| crystal | symmetry | method | result |
|---|---|---|---|
| trigonal Nb2PaK3O9 | P-3m1, trigonal | r²SCAN | V_zz(Pa) -9.75 ×10²¹ V/m²; asymmetry parameter η of the Pa EFG tensor 0.00; V_zz(Nb) 0.69 ×10²¹ V/m²; asymmetry parameter η of the Nb EFG tensor 0.00; magnitude of the Nb quadrupole coupling constant 5.33 MHz; highest pure quadrupole resonance frequency of niobium 0.888 MHz |
| KCoZnH6 | P312 | r2SCAN shifted to the HSE06 gap | zero-frequency electronic refractive index 1.86; electronic dielectric constant 3.45; 589 nm refractive index 1.90; long-wavelength refractive-index anisotropy 0.177; birefringence value (Δn) at λ = 589 nm 0.202; Abbe number 28 |